We ran DFT-r2SCAN on a ZrCuSiAs-type AsLaMnO(101) slab (top layer La, then MnO) and found that its local magnetic moment of the topmost Mn atoms is 4.04 μ_B. We ran r2SCAN with HSE06 band edges on O-site F in coesite (O2Si) [C2/c, no. 15] (site 8f at 0.21 0.46 0.98, in the growth that favours it most) and found that its formation energy with the Fermi level at midgap is 1.09 eV. When a B-site vacancy in zinc blende BP (in the growth that favours it most) is calculated with r2SCAN with HSE06 band edges (remark: further charges may be stable), the formation energy with the Fermi level at midgap is 3.44 eV. When a BaGeO5Zr(100) slab [C2/c, no. 15] (top layer O, then O and BaZrGeO, from the bulk band edges) is calculated with DFT-HSE06, the valence band maximum below the vacuum level is 7.2 eV. When Cu vacancy in Cu3VTe3S [R3m] (in the growth that favours it most) is calculated with r2SCAN with HSE06 band edges, the formation energy with the Fermi level at midgap is 0.59 eV. When Br2OU [Cm, no. 8] is calculated with r2SCAN+rVV10, the uranium site moment is 1.67 μ_B and the oxygen site moment is -0.04 μ_B. We ran r2SCAN+U on a F6MoNaRb2(100) slab [Fm-3m, no. 225] (top layer a half layer of Rb, then F) and found that its azimuthally averaged tensile surface stress is 0.5 N/m. We ran DFT-r2SCAN on the (100) surface of ScRhAu2 [P4/mmm] (ending in half a plane of RhAu over ScAu) and found that its surface energy per unit area is 1.8 J/m2. We ran r2SCAN+rVV10 on HfNi2Te3 [P21/m, no. 11] and found that its monolayer thickness between outermost atomic centers is 3.81 Å, its center-to-center distance between adjacent layers in the bulk is 6.76 Å and its shortest interatomic distance between layers is 3.90 Å. We ran r2SCAN+rVV10 on La2O18Te6W [P3c1, no. 158] and found that its monolayer thickness between outermost atomic centers is 7.48 Å, its lattice strain on going from bulk to free-standing monolayer is 0.0 %, its center-to-center distance between adjacent layers in the bulk is 10.07 Å and its shortest interatomic distance between layers is 2.97 Å. We ran r2SCAN+rVV10 on Nb2NiSe4Te2 [C2/m, no. 12] and found that its monolayer thickness between outermost atomic centers is 4.30 Å, its center-to-center distance between adjacent layers in the bulk is 6.69 Å and its shortest interatomic distance between layers is 3.76 Å. We ran DFT-r2SCAN on an YZn12(110) slab [I4/mmm, no. 139] (top layer 2 Zn, then 2 Zn and 2 Zn) and found that its electron work function is 4.6 eV. We ran DFT-HSE06 on Ru migration by the interstitial mechanism in GaP [F-43m] (zinc-blende, charge 0, unpaired electrons: 2) and found that its 3D migration energy barrier Em is 0.91 eV. When S-site P in sulvanite-type Cu3NbS4 is calculated with DFT-HSE06 (remark: further charges may be stable), the acceptor ionization energy (0/1-) is 0.86 eV and the charge-state transition level (0/1-) under the CBM is 1.77 eV. When C4Hf5N [Immm, no. 71] is calculated with DFT-r2SCAN, the atomic volume is 12 Å^3/atom. When the (001) surface of ScPtP [Pnma] (ending in Pt over P) is calculated with DFT-r2SCAN, the azimuthally averaged tensile surface stress is 1.5 N/m.